Calculated properties

| Crystal | Space group | Case | Method | Remark | Result |
|---|---|---|---|---|---|
| In2V2O7 | C2/m | substitutional lead impurity at the indium site (Pb_In), 25% Pb | B1WC | - | computed electronic gap between occupied and empty levels 0.000 eV; net spin magnetization integrated over the cell 3 μB; maximum atom-resolved spin moment 0.934 μB |
| Ba2NiCu | R3m | - | r2SCAN+rVV10 | - | formation energy from the elements 0.0 eV/atom |
| Hf4Ti4C5 | R3m | substitutional phosphorus impurity at the carbon site (PC) (site 3 of 3), 1 in 10 | DFT (PBEsol) | - | substitutional energy -0.4 eV |
| VRu3 | Pm-3m | - | hybrid DFT (HSE06) | doubtful: it includes the strain energy of another functional's geometry | formation energy from the elements -0.1 eV/atom |
| LaAgAl4Ge2(10-10) surface | R-3m | 4.9 Å film | PET-OMat-S (machine-learned potential) | - | γ_surf 0.9 J m-2 |
| NaCa3Ta4N8 | R-3m | - | PET-MAD-S 1.6 (machine-learned potential) | - | arithmetic mean of the Voigt and Reuss shear moduli 133.1 GPa; Hill-averaged Young's modulus 325.8 GPa; c11 417.8 GPa; c12 115.7 GPa; c13 91.24 GPa; c33 350.5 GPa |
| Zn2CdS3(110) surface | Cmc21 | 11.7 Å film | DFT (PBEsol) | - | γ_surf 0.5 J m-2 |
| Cd8O2SeS5 | Pm | - | hybrid DFT (HSE06) | - | computed electronic band gap 1.7 eV |